Relaxed structures from a DFT study of the aqueous cleavage of the Si-Ge bond of SiH2(GeH3)-GeH3 (a cluster model of SiGe) by HF; 4 further explicit waters

They can include metastable forms and fragments. Learned potentials proposed many of the starting structures.

The reactants' complex (1 F, 2 Ge, 17 H, 4 O and 1 Si atoms, singlet), relaxed in B3LYP-D4 in a continuum of water:
25
pbc="F F F"
Ge -0.529 -0.884 -2.617
Si -0.539 1.153 -1.368
Ge -2.618 1.433 -0.22
F 2.421 1.258 2.137
O -0.727 -1.559 1.493
O 3.121 -0.082 0.27
O 1.583 -2.234 0.238
O -0.232 0.848 2.718
H -0.995 -2.063 -1.738
H -1.487 -0.782 -3.822
H 0.882 -1.212 -3.15
H 0.577 1.15 -0.39
H -0.327 2.3 -2.293
H -2.482 2.441 0.942
H -3.103 0.092 0.37
H -3.708 1.95 -1.182
H 2.717 0.689 1.327
H -0.596 -0.672 1.911
H -1.477 -1.444 0.89
H 2.964 0.41 -0.552
H 2.532 -0.896 0.214
H 0.711 -1.999 0.652
H 1.368 -2.528 -0.66
H -0.754 1.569 2.331
H 0.7 1.061 2.498

The products' complex (1 F, 2 Ge, 17 H, 4 O and 1 Si atoms, singlet), relaxed in B3LYP-D4 in a continuum of water:
25
pbc="F F F"
Ge 2 -1.068 -1.616
Si 0.497 -1.971 0.003
Ge -2.071 0.46 -2.334
F -0.3 -3.187 -0.805
O -0.215 0.197 3.364
O -1.696 1.714 1.613
O 0.589 2.192 0.158
O 1.591 -0.073 1.365
H 3.443 -1.054 -1.071
H 1.618 0.375 -1.995
H 1.985 -1.918 -2.906
H 1.129 -2.708 1.119
H -0.612 -1.096 0.427
H -1.216 -0.792 -2.598
H -3.118 0.609 -3.453
H -2.787 0.317 -0.98
H -0.662 -0.641 3.561
H -0.846 0.699 2.79
H 1.03 -0.026 2.183
H -2.279 1.173 1.057
H -0.929 1.933 1.027
H 0.444 1.978 -0.777
H -1.165 1.702 -2.314
H 1.071 1.411 0.519
H 2.5 -0.225 1.664

An intermediate (1 F, 2 Ge, 17 H, 4 O and 1 Si atoms, singlet), relaxed in B3LYP-D4 in a continuum of water:
25
pbc="F F F"
Ge -1.281 1.225 -0.412
Si -1.501 -0.283 1.436
Ge -2.708 -1.972 -0.034
F -0.593 0.889 2.549
O 2.45 0.206 -0.324
O 2.11 2.152 -1.992
O 1.103 -1.901 -0.997
O 1.955 1.126 1.986
H -0.754 0.498 -1.672
H -0.36 2.454 -0.188
H -2.672 1.788 -0.802
H -2.677 -0.172 2.341
H -0.451 -1.301 1.72
H -4.035 -1.547 -0.754
H -1.865 -2.526 -1.242
H -3.144 -3.304 0.675
H 0.999 1.039 2.242
H 1.868 -0.594 -0.566
H 2.29 0.954 -0.999
H 1.227 2.534 -1.846
H 2.106 1.863 -2.919
H 1.102 -2.557 -0.281
H 0.163 -1.771 -1.211
H 2.212 0.554 0.625
H 2.454 0.646 2.665

An intermediate (1 F, 2 Ge, 17 H, 4 O and 1 Si atoms, singlet), relaxed in B3LYP-D4 in a continuum of water:
25
pbc="F F F"
Ge 0.739 -1.188 -2.336
Si -1.152 -1.251 -0.878
Ge -1.07 2.271 -1.671
F -0.948 -2.639 0.031
O 0.575 2.056 1.103
O -0.798 0.719 2.823
O 0.594 -1.615 2.232
O 2.294 0.158 0.951
H 1.626 -2.43 -2.099
H 0.282 -1.189 -3.807
H 1.592 0.069 -2.087
H -1.236 -0.221 0.169
H -2.446 -1.472 -1.563
H -2.553 2.825 -1.857
H -1.448 0.754 -2.084
H -0.561 2.672 -3.126
H 0.109 -2.233 1.655
H 0.058 2.186 0.207
H -1.733 0.61 2.59
H -0.059 1.601 1.771
H -0.39 -0.169 2.679
H 0.952 -2.158 2.952
H 1.763 -0.572 1.35
H 1.306 1.347 0.947
H 2.504 -0.131 0.049
